tetragonal AgInSiSe4 in I-4 by PET-OMat-S (machine-learned potential) => formation enthalpy -0.43 eV/atom
orthorhombic InGaSb2 in Pmm2 by PET-OMAD-S (machine-learned potential) => formation enthalpy 0.03 eV/atom
rhombohedral Sc2SiSe in R-3m by PBEsol => formation enthalpy -1.22 eV/atom
tetragonal LaCoGa3 in I4mm by WC (remark: doubtful: it includes the strain energy of another functional's geometry) => formation enthalpy -0.52 eV/atom
orthorhombic PbSbO2I in Cmcm by r2SCAN => formation enthalpy -1.27 eV/atom
monoclinic ScBiS3 in P21/m by HSE06 => formation enthalpy -1.25 eV/atom
orthorhombic BaSr3AsGe3 in Pmm2 by PET-MAD-S 1.6 (machine-learned potential) => formation enthalpy -0.82 eV/atom
rhombohedral Cd3Hg2S5 in R3m by PBEsol => formation enthalpy -0.47 eV/atom